Simulation summary

When Hf(NH$_{2}$)Br$_{2}$* → Hf(NH$_{2}$)Br* + Br* on Hf/N-terminated HfN(100) is calculated with rev-vdW-DF2, the d(Hf–Br) at the transition state for the bond being cleaved is 3.43 Å, the ν$_{imag}$ of the transition state (magnitude, slab frozen) is 39 cm-1, the Q$_{ads}$^TS (Bader, net) is -0.79 e and the ΔE$_{ZPE}$‡ for the forward reaction is -0.01 eV.